Simulation summary

compound, space group, system, functional, B_0 [GPa]
ScTiCuAl3, P3m1, 1 + 1 superlattice, MACE-MPA-0 (machine-learned potential), 88
Ga2TeS, P63mc, -, PET-OMat-S+D3(BJ) (machine-learned potential), 30
Cr4Fe2AlGa, Pmmm, 1 + 1 superlattice, SevenNet-0 (machine-learned potential), 212
hexagonal Zr₂CuP₂, No. 194, -, PET-MAD-S 1.6 (machine-learned potential), 141
MgZnO2, P3m1, 2 + 2 superlattice, rigid-ion Morse (force field), 134
Hg2SeS, P-4m2, 1 + 1 superlattice, Stillinger-Weber (force field), 59
tetragonal Co₂AgSn, No. 123, -, LDA, 185
AgNiIn2, P-6m2, -, PBEsol, 91
tetragonal ordered PbSe₀.₅S₀.₅, No. 129, 2 + 2 superlattice, PBEsol, 56
trigonal TaPtSe₄, No. 164, 1 + 1 superlattice, optB88-vdW, 43
CaSi2, I41/amd, -, r²SCAN, 66
tetragonal ZrTiSi, No. 129, 1 + 1 superlattice, PET-MAD-S 1.6 (machine-learned potential), 114
orthorhombic Ni₂BC, No. 38, 1 + 1 superlattice, PET-OMat-S (machine-learned potential), 214
CuAuNiSn2, P3m1, -, PET-OMat-S (machine-learned potential), 97
orthorhombic Ba₂ZrNbO₆, No. 51, 2 + 2 superlattice, MACE-MPA-0 (machine-learned potential), 153
tetragonal TiNbAl₂, No. 123, 1 + 1 superlattice, BEEF-vdW, 131
cubic MnRhCoAl, No. 216, -, LDA, 230
tetragonal Sc₂HfTl, No. 123, -, PBEsol, 79
tetragonal W₂IrCo, No. 123, -, PET-OMat-S (machine-learned potential), 291
orthorhombic CsKTlGaPb₂, No. 25, 1 + 1 superlattice, PET-OMat-S (machine-learned potential), 15
trigonal Ca₂Ni₃CuGe₂, No. 156, -, PBEsol, 78
cubic ordered Nb₃Te₀.₅S₀.₅, No. 200, 1 + 1 superlattice, PET-OMAD-S (machine-learned potential), 167
tetragonal Ta₂WAl, No. 123, -, HSE06, 212
orthorhombic V₅Ru, No. 65, -, PBEsol, 228